Si5C in P-3m1, Ge_{C} center, 1 in 6 by HSE → density of states within about 0.4 eV of the Fermi level 0.020 states/eV per atom
CoRhF6 in R-3 by r²SCAN (remark: doubtful: the run may have ended in a false, metastable or unconverged electronic or spin state) → density of states within about 0.2 eV of the Fermi level 0.607 states/eV per atom, spin polarisation near the Fermi level -97.97 %
CdTlAsBr6 in P312, (11-20) slab, 3.5 Å film by GGA-PBEsol → surface energy 0.14 J/m2
Na3Fr2I5 in C2/m, (010) slab, 4.9 Å film by r²SCAN → electron affinity 1.29 eV
CaSrGe in P31m, Ta_{Sr} center, 1 in 9 by r²SCAN → lattice constant a 8.029 Å, lattice constant c 4.874 Å, mean distance from the doped site to its 15 nearest neighbours 3.675 Å, change in volume per atom -1.494 %
Zn5S2SeTe2 in R3m, (11-20) slab, 4.0 Å film by HISS+SOC → ionization potential 6.49 eV
CoRu2Mn3As3 in Amm2 by PBEsol+DMFT → largest lasting moment of a d shell in the paramagnet 3.471 μB, largest instantaneous moment of a d shell 3.638 μB
Ga2Pd2PtRh in Pmc2_1, (110) slab, 7.2 Å film by HSE → work function 4.62 eV
MoNb2Si2 in P4/mbm, W_{Mo} center, 1 in 6 by vdW-DF (remark: doubtful: it includes the strain energy of another functional's geometry) → substitution energy 0.27 eV
SnGaAg4 in C2/m, neutral B_{i} center, 24-atom cell by r²SCAN → largest shift of a host atom 0.272 Å
Hf3PtSe8 in C2/m, sheet, 2 layers by LDA → electron affinity 5.13 eV
Ga7InP6As2 in Cm, neutral P_{As} center (site 2 of 2), 32-atom cell by r2SCAN+rVV10 → calculated widest gap near the Fermi level 1.585 eV, calculated gap between filled and empty levels 1.585 eV
GaSr2SbP in P2_1/m, (100) slab, 20.9 Å film by r2SCAN+SOC (remark: doubtful: the cells may differ in a second way, such as a distortion that only some of them made, so their differences needn't come from the stated change) → work function 3.07 eV
AgP2BiSe6 in R-3, 2D sheet, 1 layer by r2SCAN+rVV10 → electron effective mass 0.52 m_e
HBiSe2O6, neutral Se vacancy (site 1 of 2) in a sheet, 30-atom cell by r²SCAN → net spin moment of the cell 2 μB, largest spin moment on one atom 0.655 μB
Ni3In in P63/mmc, Cd substituting for In, 1 in 6 by HSE → density of states within about 0.4 eV of the Fermi level 0.265 states/eV per atom, spin polarisation near the Fermi level -12.93 %, largest spin moment on one atom 0.802 μB
Cu3TlSe2 in C2/m, (100) slab, 13.8 Å film by r²SCAN → electron affinity 3.69 eV
Ta2CSe2 in C2/m by HSE06+D3(BJ) → volume 16.2 Å³/atom
MnBa3Sb2O6 in P-3, Cs_{Ba} center (9-fold site), 1 in 9 by r²SCAN → lattice constant a 5.905 Å, lattice constant c 7.054 Å, mean distance from the doped site to its 9 nearest neighbours 3.069 Å, change in volume per atom 1.927 %
Fe2Mn2ScLuC4 in C2 by SOGGA11 → density of states within about 0.4 eV of the Fermi level 0.630 states/eV per atom, energy of mixing from LuScMn4C4 and LuScFe4C4 in the F222 structure -11.38 meV/atom
CeSeH in P6_3/mmc, Te_{Se} center, 1 in 8 by LDA → net spin moment of the cell 7.85 μB, largest spin moment on one atom 0.900 μB
beta-MoB2, Ti_{Mo} center, 1 in 8 by r²SCAN → density of states within about 0.4 eV of the Fermi level 0.276 states/eV per atom
MnNi2Al3 in P4/mmm, (110) surface, 5.9 Å film by HSE → density of states within about 0.2 eV of the Fermi level 0.349 states/eV per atom, spin polarisation near the Fermi level -23.42 %, largest spin moment on one atom 3.962 μB
In3AuCo2Ni4 in Pm by r²SCAN → volume 15.6 Å³/atom
Pt5Se7STe2 in P1, middle pair by r2SCAN+D3(BJ) → lattice constant a 7.550 Å, lattice constant b 8.394 Å, lattice constant c 11.11 Å, shortest distance between the two S atoms 3.701 Å
MoAl2O6 in P4_2/mnm, Ta_{Mo} center, 1 in 4 by PET-MAD-S 1.6 (machine-learned potential) → substitution energy -1.88 eV
NaC2O2 in P2_1/c, neutral V_{O} center (3-fold site), 40-atom cell, from the pure elements by SCAN+rVV10 (remark: doubtful: it includes the strain energy of another functional's geometry) → formation energy 4.53 eV
Ba3Se2Po in P-3m1 by PET-MAD-S 1.6 (machine-learned potential) → volume 39.3 Å³/atom
Pb7STe6 in C2/m, Sn_{Pb} center (site 4 of 4), 1 in 21 by r²SCAN → calculated widest gap near the Fermi level 0.848 eV, calculated gap between filled and empty levels 0.848 eV
MoWTaSe6 in Cm, 2D sheet, 2 layers by LDA → work function 5.64 eV
Rh3V in P6_3/mmc by LDA → density of states within about 0.2 eV of the Fermi level 0.642 states/eV per atom
AgLaBaS3 in C2/m, neutral V_{Ag} center, 36-atom cell, from the pure elements by MS1 (remark: doubtful: it includes the strain energy of another functional's geometry) → formation energy 0.59 eV